Computed values

[HSE06+D3] cinnabar (HgS) in P3221, [0001], [1-100] shear strain component = +1.5%: calculated Eg (direct) = 2.599 eV, E_strain = 0.258 meV atom⁻¹, shear stress = 0.219 GPa [experiment: unstrained HgS (red HgS, P3121): band gap 2.1 eV]
[HSE] Hf2SnSSe5 in P3m1: calculated Eg (direct) = 1.763 eV